Computed values

Calculations on KBaScWO6 (P3m1) with r2SCAN meta-GGA yield a ΔHf of -2.97 eV/atom.
With r2SCAN meta-GGA, we obtain for pyrite-type SnO2 a ΔHf of -1.77 eV/atom. In experiments on SnO2 (tetragonal, P42/mnm), the formation enthalpy is -577.63 kJ/mol (298 K).
Calculations on Zr6ON6 (R3m) with r2SCAN meta-GGA yield a ΔHf of -2.03 eV/atom.
With r2SCAN meta-GGA, we obtain for α-Ta5Si3 (I4/mcm) a ΔHf of -0.62 eV/atom. When it is measured, the formation enthalpy is -74.7 kcal/mol (298 K).
Calculations on Ni3P2 (I4/mmm) with r2SCAN meta-GGA yield a ΔHf of -0.48 eV/atom.
Calculations on BeSiAs2 (Pca21) with r2SCAN+rVV10 yield a ΔHf of -0.29 eV/atom.
With r2SCAN meta-GGA, we obtain for SrNd2Ga2O7 (Cc) a ΔHf of -2.93 eV/atom.
With r2SCAN+rVV10, we obtain for Ti3C2Bi (P63/mmc) a ΔHf of -0.77 eV/atom.